Simulation summary

* Mn2CrSbO6 (P21/c): r²SCAN shear modulus G 92 GPa, Young's modulus E 237 GPa
* Ir6Ca5O18 (Im-3): r²SCAN calculated energy band gap 0.00 eV